When Er on the Ga site in ordered Ga0.75Al0.25P (space group #215) (alloy with an ordered atomic arrangement) is calculated with DD-RSH-CAM, the distance from the Er atom to its nearest neighbour, P (charge 0) is 2.63 Å and the displacement of the Er atom from the lattice site (charge 0) is 0.04 Å.